Computed values

- SrSnV2O8 (space group C2/c), Va(V) defect: r2SCAN with HSE06 band edges (-1/0) acceptor level above the valence band 2.92 eV, (-1/0) acceptor level below the conduction band 1.94 eV, (-2/-1) double acceptor level above the valence band 3.54 eV, (-2/-1) double acceptor level below the conduction band 1.32 eV, (-5/-4) transition level above the valence band 3.78 eV, (-5/-4) transition level below the conduction band 1.08 eV
- BP0.246As0.754 (space group F-43m), random solid solution: r2SCAN formation enthalpy -0.2 eV per atom
- Na2Ir(OH)6 (space group P-1), (111) surface, terminated by 3 H over 3 O, from the bulk band edges: HSE06 EA 2.2 eV
- LaPd0.5Ni0.5Ge2 (space group Cmcm), random alloy: r2SCAN average Pd–Ge bond length 2.52 Å, average Ni–Ge bond length 2.40 Å
- Ca2Rh3O8 (space group C2/m), (100) surface, terminated by Ca over 4 O: r2SCAN energy of occupied surface states above the valence band maximum 0.17 eV, mean of the two principal surface stresses (tension positive) -1.7 N/m
- CsCuS4 (space group P212121), Br on S's site, site 4a at 0.18 0.9 0.1: HSE06 (0/+1) donor level above the valence band 0.58 eV, (0/+1) donor level below the conduction band 2.26 eV, (-1/0) acceptor level above the valence band 1.20 eV, (-1/0) acceptor level below the conduction band 1.65 eV
- Ruddlesden–Popper Sr3Ti2O7, vanadium incorporated on the titanium sublattice: HSE06 (0/+1) donor level above the valence band 1.81 eV, (0/+1) donor level below the conduction band 1.65 eV, (-1/0) acceptor level above the valence band 2.70 eV, (-1/0) acceptor level below the conduction band 0.76 eV
- SrPtSbO6 (space group P312), (10-10) surface, terminated by half a layer of SrO2 over Pt and, on the other side, terminated by half a layer of SrO2 over Sb: r2SCAN average surface energy 1.30 J m-2, isotropic part of the mean tensile surface stress -0.1 N/m
- rhombohedral yttrium oxide fluoride (space group R-3m), interstitial bromine diffusion, charge state -1: r2SCAN (remark: In r2SCAN a form with the displaced host atom further from the guest, or the host further rearranged, lies up to 0.3 eV below the lowest compact form) migration barrier within the (0 0 1) plane 0.87 eV, upper limit on E_mig for 3D diffusion 2.77 eV
- In3VO6 (space group R-3), (21-34) surface, terminated by InO over InO and O: r2SCAN E_vac − E_F 4.4 eV
- Eu4OBr6 (space group P63mc), (11-20) surface, ending in Br (out of EuBr2) over EuBr (out of EuBr2) and Eu2OBr2: r2SCAN+rVV10 Δz of surface Br (positive away from the slab center) -0.07 Å
- AgCd2InS4 (space group I-42m), N(S) defect: HSE06 (-1/0) acceptor level above the valence band 0.60 eV, (-1/0) acceptor level below the conduction band 1.16 eV
- luzonite Ga3AlAs4 (space group P-43m), As vacancy: r2SCAN with HSE06 band edges ZPL (e⁻ capture at q = 0) 0.83 eV, lattice relaxation energy for electron capture by the 0 charge state 0.56 eV, mean phonon energy E_ph for capture of an electron by the 0 charge state 13 meV, lower limit of the Huang-Rhys parameter for electron capture at q = 0 41.7, classical energy barrier to non-radiative electron capture by the defect in charge state 0 0.03 eV
- Co2Al5 (space group P63/mmc), Sn at infinite dilution: r2SCAN (remark: it replaces Al) solution energy referenced to the solute chemical potential at saturation 0.97 eV, volume change 6.6 Å³ per solute atom
- C7H8CuIN2O (space group P-1), (010) surface, terminated by H (out of CH) over 2 H, C, H, CO, C, CNH2, C, C (out of CH) and CH, from the bulk band edges: r2SCAN+rVV10 E_vac − E_VBM 3.9 eV
- zircon (ZrSiO4), (F(O)–v(Si)) defect complex: PBE0 (remark: F_O–v_Si(+1) can rearrange into a lower defect; the host may rearrange around F_O–v_Si(+1); F_O–v_Si can rearrange into a lower defect; v_Si(0) can rearrange into a lower defect; the host may rearrange around v_Si(0); v_Si can rearrange into a lower defect) E_b (energy released on pairing) for F(O)• + v(Si)× -> (F(O)–v(Si))• 2.01 eV
- LiVO2(TeO3) (space group P212121), H(i) defect: r2SCAN with HSE06 band edges zero-phonon line (ZPL) for hole capture at q = 0 2.02 eV, Franck–Condon shift for hole capture at charge 0 0.64 eV, emission peak energy for radiative hole capture in charge state 0 1.39 eV, luminescence band width at room temperature for capture of a hole by the defect with charge 0 0.65 eV
- zinc-blende ZnS (space group F-43m), interstitial H: r2SCAN metastable (0/+1) donor level above the valence band 2.16 eV, metastable (-1/0) acceptor level above the valence band 1.24 eV
- aluminium nitride, Ni(i) defect: DD-RSH-CAM (+1/+2) double donor level above the valence band 3.31 eV, (+1/+2) double donor level below the conduction band 3.16 eV, (0/+1) donor level above the valence band 5.02 eV, (0/+1) donor level below the conduction band 1.45 eV, (-1/0) acceptor level above the valence band 6.44 eV, (-1/0) acceptor level below the conduction band 0.03 eV
- Si2(CN2)N2 (space group Aea2), Ru(C) defect: r2SCAN with HSE06 band edges (-2/-1) double acceptor level above the valence band 4.36 eV, (-2/-1) double acceptor level below the conduction band 1.41 eV, (-3/-2) triple acceptor level above the valence band 4.97 eV, (-3/-2) triple acceptor level below the conduction band 0.80 eV, (-4/-3) transition level above the valence band 5.46 eV, (-4/-3) transition level below the conduction band 0.31 eV
- SrCa5S6 (space group C2/m), self-trapped hole (STH): r2SCAN (remark: no self-trapped carrier was found) trapping energy 0.00 eV
- BeGeN2 (space group Pna21), v(N) defect, Wyckoff position 4a (0.07, 0.12, 0.37): DD-RSH-CAM (remark: further charges may be stable) (0/+1) donor level above the valence band 3.71 eV, (0/+1) donor level below the conduction band 1.96 eV, (-1/0) acceptor level above the valence band 4.36 eV, (-1/0) acceptor level below the conduction band 1.31 eV
- Sr2Fe2O5 (space group Ima2), (110) surface, ending in half a plane of Fe over SrO, from the bulk band edges: HSE06 EA 1.5 eV
- ordered Mg0.5Cd0.5O (space group Cm), N(O) defect, Wyckoff position 2a (0.31, 0, 0.46): r2SCAN with HSE06 band edges (0/+1) donor level above the valence band 0.84 eV, (0/+1) donor level below the conduction band 1.58 eV, (-1/0) acceptor level above the valence band 2.11 eV, (-1/0) acceptor level below the conduction band 0.31 eV